Nb2NiAl3 in R-3m, No. 166 by LDA (remark: without LO-TO splitting) → highest optical phonon frequency at Γ 553 cm^-1
Au8Li in I4/mmm, No. 139 by MACE-MPA-0 (machine-learned potential) (remark: without LO-TO splitting) → highest optical phonon frequency at Γ 281 cm^-1